Computed values

Crystal & Space group & System & Theory & Result \\
\hline
(11-20) Sr$_2$SbBr surface & R-3m & slab thickness = 11.9 Å & DFT-HSE06 & mean distance to the nearest neighbour 3.186 Å; distance between the film's outermost nuclei 10.02 Å; shortest distance between two atoms 3.139 Å \\
YFBr2 & P63/mmc & sheet, 2 layers & HSE06+D3 & mean distance to the nearest neighbour 2.637 Å; height between the outermost atoms 11.09 Å; mean spacing of the layers 7.242 Å \\
Ba5Se4Te & Immm & (100) surface, 7.0 Å film & DFT-HSE06 & mean distance to the nearest neighbour 3.248 Å; distance between the film's outermost nuclei 5.080 Å; shortest distance between two atoms 3.215 Å \\
(11-20) InGa$_3$P$_3$Sb surface & P3m1 & slab thickness = 4.0 Å & DFT-r2SCAN & mean distance to the nearest neighbour 2.353 Å; distance between the film's outermost nuclei 2.944 Å; shortest distance between two atoms 2.282 Å \\
(1 1 0) MgTiZn$_2$ surface & Fm-3m & slab thickness = 6.7 Å & DFT-r2SCAN & mean distance to the nearest neighbour 2.699 Å; distance between the film's outermost nuclei 4.986 Å; shortest distance between two atoms 2.646 Å \\
W$_5$Ag & - & film with its surfaces parallel to the (010) planes, ~14 Å thick ({100} of the parent cubic lattice), outermost W replaced by Ta & DFT-PBEsol & mean distance to the nearest neighbour 2.703 Å; height between the outermost atoms 12.34 Å; distance from a replaced site to the nearest atom of the rest of the film 2.709 Å \\
(1 0 0) Ta$_7$Nb surface & I4/mmm & slab thickness = 4.6 Å & DFT-r2SCAN & mean distance to the nearest neighbour 2.698 Å; distance between the film's outermost nuclei 2.276 Å; shortest distance between two atoms 2.683 Å \\
GeO2 & C2/m & (110) surface, 11.3 Å film & DFT-HSE06 & mean distance to the nearest neighbour 1.818 Å; distance between the film's outermost nuclei 10.97 Å; shortest distance between two atoms 1.733 Å \\
(1 0 0) WSi$_2$C$_3$ surface & Imm2 & slab thickness = 9.1 Å & DFT-r2SCAN & mean distance to the nearest neighbour 1.865 Å; distance between the film's outermost nuclei 7.696 Å; shortest distance between two atoms 1.775 Å \\
KCeSe4 & P4/nbm & (100) surface, 12.5 Å film & DFT-PBEsol & mean distance to the nearest neighbour 2.678 Å; distance between the film's outermost nuclei 10.97 Å; shortest distance between two atoms 2.444 Å \\
Au2CuZn4 & R-3m & (0001) surface, 20.4 Å film & DFT-r2SCAN & mean distance to the nearest neighbour 2.562 Å; distance between the film's outermost nuclei 18.51 Å; shortest distance between two atoms 2.493 Å \\
(1 0 0) Sr$_2$InAs$_2$ surface & Cmc2$_1$ & slab thickness = 8.6 Å & DFT-PBEsol & mean distance to the nearest neighbour 2.819 Å; distance between the film's outermost nuclei 7.588 Å; shortest distance between two atoms 2.569 Å \\
Sc4TiN4 & I4/m & (100) surface, 3.5 Å film & DFT-r2SCAN & mean distance to the nearest neighbour 2.065 Å; distance between the film's outermost nuclei 3.021 Å; shortest distance between two atoms 1.983 Å \\
(0 1 0) MgHg$_4$Te$_5$ surface & R3m & slab thickness = 9.2 Å & DFT-r2SCAN & mean distance to the nearest neighbour 2.763 Å; distance between the film's outermost nuclei 7.584 Å; shortest distance between two atoms 2.754 Å \\
(1 0 0) Cd$_5$S$_2$Se$_3$ surface & C2 & slab thickness = 9.5 Å & DFT-HSE06 & mean distance to the nearest neighbour 2.467 Å; distance between the film's outermost nuclei 9.097 Å; shortest distance between two atoms 2.337 Å \\
PtTa$_2$S$_2$Se$_4$ & C2/m & 2D form, 2-layer slab & r²SCAN+D3(BJ) & mean distance to the nearest neighbour 2.456 Å; height between the outermost atoms 9.575 Å; mean spacing of the layers 6.079 Å \\
(11-20) MoNi$_2$Si$_3$ surface & R3m & slab thickness = 3.7 Å & DFT-r2SCAN & mean distance to the nearest neighbour 2.256 Å; distance between the film's outermost nuclei 2.356 Å; shortest distance between two atoms 2.206 Å \\
ZrCo4Ge6 & I-42m & (001) surface, 4.3 Å film & DFT-r2SCAN & mean distance to the nearest neighbour 2.393 Å; distance between the film's outermost nuclei 3.663 Å; shortest distance between two atoms 2.324 Å \\
KZrTe2 & - & (11-20) film, about 8 Å thick (on the ordered crystal's own axes), with Rb for the outermost K & DFT-PBEsol & mean distance to the nearest neighbour 2.967 Å; height between the outermost atoms 7.294 Å; distance from a replaced site to the nearest atom of the rest of the film 3.637 Å \\
rubidium hyperoxide (RbO$_2$) & - & film with its surfaces parallel to the (100) planes, approximately 10 Å thick, with Cs on the outermost Rb sites & DFT-PBEsol & mean distance to the nearest neighbour 1.804 Å; height between the outermost atoms 8.278 Å; distance from a replaced site to the nearest atom of the rest of the film 2.749 Å \\
CrSeBr & P3m1 & sheet, 3 layers & rVV10 & mean distance to the nearest neighbour 2.555 Å; height between the outermost atoms 15.25 Å; mean spacing of the layers 6.136 Å \\
(1 1 0) IrRhAl$_2$ surface & Fm-3m & slab thickness = 6.3 Å & DFT-r2SCAN & mean distance to the nearest neighbour 2.548 Å; distance between the film's outermost nuclei 4.313 Å; shortest distance between two atoms 2.510 Å \\
MgTi4Rh5 & P4/mmm & (110) surface, 4.4 Å film & DFT-r2SCAN & mean distance to the nearest neighbour 2.484 Å; distance between the film's outermost nuclei 2.453 Å; shortest distance between two atoms 2.400 Å \\
gallium orthotantalate (GaTaO$_4$) & C2/m & (1 1 0) surface, slab thickness = 3.6 Å & DFT-HSE06 & mean distance to the nearest neighbour 1.826 Å; distance between the film's outermost nuclei 2.803 Å; shortest distance between two atoms 1.785 Å \\
(0 1 0) Ca$_2$Fe$_2$Ge$_2$N surface & C2/m & slab thickness = 5.9 Å & DFT-r2SCAN & mean distance to the nearest neighbour 2.154 Å; distance between the film's outermost nuclei 4.282 Å; shortest distance between two atoms 1.744 Å \\
(1 0 0) MgNb$_2$Ir$_2$ surface & P4/mbm & slab thickness = 7.6 Å & DFT-r2SCAN & mean distance to the nearest neighbour 2.674 Å; distance between the film's outermost nuclei 6.222 Å; shortest distance between two atoms 2.609 Å \\
PtFeO2 & R-3m & (11-20) surface, 8.3 Å film & DFT-r2SCAN & mean distance to the nearest neighbour 1.958 Å; distance between the film's outermost nuclei 7.343 Å; shortest distance between two atoms 1.876 Å \\
Sc3AsTe & P21/m & (010) surface, 5.9 Å film & DFT-r2SCAN & mean distance to the nearest neighbour 2.755 Å; distance between the film's outermost nuclei 4.147 Å; shortest distance between two atoms 2.646 Å \\
(1 0 0) SrAu$_3$Si$_2$ surface & C2/m & slab thickness = 14.6 Å & DFT-r2SCAN & mean distance to the nearest neighbour 2.586 Å; distance between the film's outermost nuclei 12.97 Å; shortest distance between two atoms 2.419 Å \\
AuAg8 & I4/mmm & (110) surface, 6.1 Å film & DFT-r2SCAN & mean distance to the nearest neighbour 2.866 Å; distance between the film's outermost nuclei 4.016 Å; shortest distance between two atoms 2.864 Å \\
(10-10) BaPd$_2$Ga surface & P6$_3$/mmc & slab thickness = 7.6 Å & DFT-r2SCAN & mean distance to the nearest neighbour 2.695 Å; distance between the film's outermost nuclei 6.224 Å; shortest distance between two atoms 2.538 Å \\
(10-10) LaRuZn surface & P-62m & slab thickness = 6.0 Å & DFT-r2SCAN & mean distance to the nearest neighbour 2.563 Å; distance between the film's outermost nuclei 5.021 Å; shortest distance between two atoms 2.494 Å \\